[DFT (PBE)] wurtzite MgTe (P6₃mc), (10-10) facet, 12.0 Å film: electron affinity = 3.4 eV
[DFT (PBEsol)] Si₄C₃Ge (Cm), (0 1 0) facet, 8.1 Å film: electron affinity = 4.4 eV
[HSE06@PBE] M'-YTaO₄, (0 1 0) facet, 11.1 Å film: electron affinity = 2.8 eV
[DFT-LDA] HfSSe (P3m1), freestanding sheet, 5 layers (remark: doubtful): electron affinity = 5.9 eV
[PW91] w-AlN, (10-10) facet, 8.1 Å film: electron affinity = 3.2 eV; vs measured: AlN (wurtzite, P63mc): electron affinity 1.9 eV (298 K)
[DFT (PBEsol)] In₂AlSb₂As (Imm2), (0 1 0) facet, 6.6 Å film: electron affinity = 4.6 eV
[DFT (PBEsol)] InGa₂As₃ (Cmc2₁), (1 1 0) facet, 12.0 Å film: electron affinity = 4.0 eV
[rSCAN] wurtzite AlAs, (10-10) facet, 7.0 Å film: electron affinity = 3.8 eV; vs measured: AlAs (F-43m): electron affinity 3.5 eV (300 K)
[DFT-LDA] HfO₂, film with its surfaces parallel to the (001) planes, about 8 Å thick, with Si for the outermost Hf: electron affinity = 4.2 eV
[DFT (PBE)] rock-salt NaH, (0 0 1) facet, 16.8 Å film: electron affinity = 0.8 eV
[PBE+D3(BJ)] 1T-HfS₂ (P-3m1), freestanding sheet, 2 layers: electron affinity = 5.2 eV
[DFT-LDA] ordered Sn₀.₅Ge₀.₅Se (Pmc2₁), freestanding sheet, 3 layers (remark: doubtful): electron affinity = 4.6 eV